Relaxed structures from a DFT study of the aqueous cleavage of the Si-H bond of Si(SiH3)F2-H (a cluster model of silicon) by HF with H3O⁺; 3 further explicit waters, its parts already together

They can include metastable forms and fragments. Learned potentials proposed many of the starting structures.

The reactants' complex (3 F, 14 H, 4 O and 2 Si atoms, charge +1, singlet), relaxed in B3LYP-D4 in a continuum of water:
23
pbc="F F F"
F -1.195 -3.343 1.629
Si -0.95 -2.169 0.528
F -0.14 -1.053 1.407
Si -3.045 -1.352 -0.142
H -0.003 -2.747 -0.438
F -0.468 -0.279 -1.406
O 2.296 0.204 0.908
O -0.752 1.947 -0.628
O 1.478 2.662 0.795
O 2.228 -0.488 -1.482
H -4.1 -2.002 0.677
H -3.09 0.115 0.065
H -3.256 -1.682 -1.572
H 1.254 -0.511 -1.622
H 2.031 1.188 0.903
H -0.592 0.717 -1.049
H 1.54 -0.277 1.306
H 0.029 2.244 -0.094
H -1.517 1.983 -0.03
H 2.076 3.271 0.327
H 1.306 3.078 1.657
H 2.54 -1.395 -1.629
H 2.329 -0.112 -0.11

The products' complex (3 F, 14 H, 4 O and 2 Si atoms, charge +1, singlet), relaxed in B3LYP-D4 in a continuum of water:
23
pbc="F F F"
F 1.984 -0.846 2.317
Si 1.051 0.185 1.506
F 1.622 0.092 0.009
Si 1.09 2.308 2.471
H 0.579 -2.735 -0.402
F -0.377 -0.547 1.5
O 0.92 -0.771 -2.758
O -0.7 1.886 -0.105
O -2.338 -1.84 -0.327
O -1.333 0.009 -1.801
H -0.288 2.65 2.888
H 1.99 2.253 3.648
H 1.608 3.263 1.467
H -1.736 -0.751 -1.24
H 0.902 -1.669 -3.126
H -0.317 2.647 -0.572
H 1.523 -0.821 -1.997
H -1.106 0.764 -1.159
H -1.499 2.234 0.326
H -1.752 -1.899 0.446
H -2.313 -2.722 -0.733
H -0.45 -0.328 -2.198
H 0.937 -3.361 -0.161

An intermediate (3 F, 14 H, 4 O and 2 Si atoms, charge +1, singlet), relaxed in B3LYP-D4 in a continuum of water:
23
pbc="F F F"
F 2.037 2.415 -2.295
Si 0.551 1.786 -1.734
F 1.161 1.713 -0.172
Si 0.655 -0.178 -3.022
H -0.179 3.034 -2.035
F -1.017 1.14 -1.051
O 0.426 -2.177 0.694
O -1.747 -0.696 0.493
O -1.292 0.43 2.837
O 1.098 0.051 1.865
H 1.851 -0.254 -3.904
H 0.673 -1.37 -2.129
H -0.556 -0.293 -3.881
H -1.458 0.036 -0.155
H 0.423 -3.002 1.21
H 0.873 -2.382 -0.146
H 0.963 -0.863 1.442
H -1 -1.375 0.504
H -1.735 -0.277 1.409
H -1.531 -0.042 3.653
H -1.586 1.349 2.962
H 0.227 0.259 2.344
H 1.165 0.696 1.11
